Simulation summary

We ran HISS on Mg2CdZn2O5 (#119) and found that its computed direct gap Eg,dir is 3.637 eV, its directionally averaged hole effective mass (harmonic mean) is 1.144 m0, its Hill shear modulus is 43.13 GPa, its VRH Young's modulus is 117.1 GPa, its elastic constant C11 is 219.3 GPa and its elastic constant C12 is 69.48 GPa.
We ran HSE12s on AlBAs2 (#115) (biaxially strained by -3% in the (100) plane, cell otherwise fixed) and found that its computed direct gap Eg,dir is 0.819 eV.
When LiBiTe2 (#166) is calculated with DD-RSH-CAM, the computed direct gap Eg,dir is 1.503 eV.
We ran HSE on CdS (#136) and found that its computed direct gap Eg,dir is 2.322 eV. When CdS (wurtzite, P63mc) is measured, the band gap is 2.45 eV.